Calculated properties

Task: estimate the HSE06+D3(BJ) result for a P atom occupying a S lattice site (site 2 of 2) in Zr₃S₂Se₄ in P3m1 (P doping level: 25%) (remark: doubtful).
Answer: total spin magnetic moment of the cell 0.125 μB and maximum spin magnetic moment on a single atom 0.038 μB

Task: estimate the r²SCAN+D3(BJ) result for a neutral missing O atom (5-fold site) in Sr₂ScRuO₆ in C2/m (supercell size: 30 atoms) (remark: not the ground state).
Answer: total spin magnetic moment of the cell 9 μB and maximum spin magnetic moment on a single atom 2.015 μB

Q: What does r2SCAN meta-GGA give for an Ag atom occupying a Pt lattice site in Cs₃PtH₅ in P4/mbm (substituted fraction x = 1/4)?
A: The total spin magnetic moment of the cell is 1 μB and the maximum spin magnetic moment on a single atom is 0.193 μB.

Task: estimate the HSE06 hybrid DFT result for an In atom occupying a Hg lattice site in MnHgTe₂ in R3̄m (substituted fraction x = 1/7).
Answer: total spin magnetic moment of the cell 23.75 μB and maximum spin magnetic moment on a single atom 4.087 μB

Q: What does DFT (PBEsol) give for a Mg atom occupying a Bi lattice site in CaBi₂O₄ in C2/m (substituted fraction x = 1/8)?
A: The total spin magnetic moment of the cell is 1 μB and the maximum spin magnetic moment on a single atom is 0.139 μB.

Task: estimate the DFT (PBEsol) result for a S atom occupying a Br lattice site (next to 3 Pb) in a sheet of CaPb₂Br₆ (substituted fraction x = 1/18).
Answer: total spin magnetic moment of the cell 1 μB and maximum spin magnetic moment on a single atom 0.324 μB

Q: What does rVV10 give for a neutral missing Ti atom in TiAl₂Cl₈ in C2/c (supercell size: 44 atoms)?
A: The total spin magnetic moment of the cell is 4 μB and the maximum spin magnetic moment on a single atom is 1.311 μB.

Q: What does HSE06 hybrid DFT give for a Ge atom occupying a P lattice site in wurtzite-derived Zn₂PN₃ (substituted fraction x = 1/6) (remark: doubtful)?
A: The total spin magnetic moment of the cell is 0.250 μB and the maximum spin magnetic moment on a single atom is 0.028 μB.

Task: estimate the MS0 result for a Si atom occupying a Bi lattice site (site 3 of 3) in Bi₃InS₆ in Cm (substituted fraction x = 1/9) (remark: doubtful).
Answer: total spin magnetic moment of the cell 0.253 μB and maximum spin magnetic moment on a single atom 0.033 μB

Q: What does DFT (PBEsol) give for Sb substituting for Ge in KGeCl3 in P21/m (1 in 6)?
A: The total spin magnetic moment of the cell is 1 μB and the maximum spin magnetic moment on a single atom is 0.214 μB.

Task: estimate the r2SCAN meta-GGA result for a neutral missing Mg atom in Ca₃MgO₄ in Pmmm (supercell size: 32 atoms).
Answer: total spin magnetic moment of the cell 1.978 μB and maximum spin magnetic moment on a single atom 0.296 μB

Task: estimate the DFT (PBEsol) result for an As atom occupying a Te lattice site (site 3 of 3) in a sheet of Sb₄STe₅ (substituted fraction x = 1/10) (remark: doubtful).
Answer: total spin magnetic moment of the cell 0.299 μB and maximum spin magnetic moment on a single atom 0.056 μB

Q: What does TASK give for a Sb atom occupying a Se lattice site in zinc-blende MgSe (substituted fraction x = 1/27)?
A: The total spin magnetic moment of the cell is 0.979 μB and the maximum spin magnetic moment on a single atom is 0.298 μB.

Q: What does r2SCAN meta-GGA give for P substituting for S in NaHS in R3m (1 in 12)?
A: The total spin magnetic moment of the cell is 1 μB.

Q: What does Hartree-Fock give for a neutral missing As atom in AuAsO₄ in I4̄ (supercell size: 48 atoms)?
A: The total spin magnetic moment of the cell is 5 μB and the maximum spin magnetic moment on a single atom is 1.210 μB.

Task: estimate the PBEsol+SOC result for a neutral interstitial He atom in K₂FeO₆I in Fm3̄m (supercell size: 40 atoms) (remark: not the ground state).
Answer: total spin magnetic moment of the cell 19.98 μB, maximum spin magnetic moment on a single atom 3.890 μB and maximum absolute local orbital moment 0.024 μB

Task: estimate the r2SCAN meta-GGA result for B substituting for Si in beta-Y2Si2O7 in C2/m (1 in 6).
Answer: total spin magnetic moment of the cell 1 μB and maximum spin magnetic moment on a single atom 0.556 μB

Task: estimate the HISS result for Sn substituting for Sb (site 1 of 5) in In2Ga4PSb5 in P3m1 (1 in 20) (remark: doubtful).
Answer: total spin magnetic moment of the cell 0.500 μB and maximum spin magnetic moment on a single atom 0.025 μB

Q: What does DFT-LDA give for a neutral missing Cl atom in double perovskite Cs₂NaBiCl₆ (supercell size: 30 atoms)?
A: The total spin magnetic moment of the cell is 1 μB and the maximum spin magnetic moment on a single atom is 0.823 μB.

Task: estimate the DFT (PBEsol) result for a neutral missing Ge atom in Ti₃GeO₈ in P4̄m2 (supercell size: 48 atoms).
Answer: total spin magnetic moment of the cell 4 μB and maximum spin magnetic moment on a single atom 0.617 μB

Q: What does DFT (PBEsol) give for a Ca atom occupying a La lattice site in tetragonal LaVO₄ in I4₁/amd (substituted fraction x = 1/6)?
A: The total spin magnetic moment of the cell is 0.941 μB and the maximum spin magnetic moment on a single atom is 0.055 μB.

Task: estimate the rMS-RPBEl result for a Pb atom occupying a Bi lattice site in a sheet of SiBiTe₃ (substituted fraction x = 1/6) (remark: doubtful).
Answer: total spin magnetic moment of the cell 0.500 μB and maximum spin magnetic moment on a single atom 0.042 μB

Task: estimate the DFT (PBEsol) result for Sb substituting for Sn in Nb4SnSe8 in F-43m (1 in 4) (remark: doubtful).
Answer: total spin magnetic moment of the cell 0.410 μB and maximum spin magnetic moment on a single atom 0.127 μB

Task: estimate the DD-r²SCANH result for Si substituting for As in Ga4NP2As in P-4m2 (1 in 4) (remark: doubtful).
Answer: total spin magnetic moment of the cell 1 μB